r²SCAN + SOC gives ordered Ge₀.₂₅Si₀.₇₅O₂ in P3₂21 a r2SCAN band gap with spin-orbit coupling of 5.74 eV.

r²SCAN + SOC predicts that SiSeS in Ima2 has a r2SCAN band gap with spin-orbit coupling of 2.55 eV.

r²SCAN + SOC predicts that Tl₂K₆Sb₃ in C2/c has a r2SCAN band gap with spin-orbit coupling of 0.35 eV.

r²SCAN + SOC gives Pb₃O₆S in P2₁/m a r2SCAN band gap with spin-orbit coupling of 3.11 eV.

r²SCAN + SOC predicts that Rb2TeSe2 in Imm2 has a r2SCAN band gap with spin-orbit coupling of 0.70 eV.

r²SCAN + SOC gives CdCs₂Br₂F₂ in I4/mmm a r2SCAN band gap with spin-orbit coupling of 3.65 eV.

r²SCAN + SOC gives PbS in P6₃/m a r2SCAN band gap with spin-orbit coupling of 1.29 eV. Measurements on PbS (rock salt) find a band gap of 0.4 eV (end member of PbS-SrS alloy series).

r²SCAN + SOC predicts that Ag₃SbBr₂Cl₆ in C2/m has a r2SCAN band gap with spin-orbit coupling of 0.42 eV.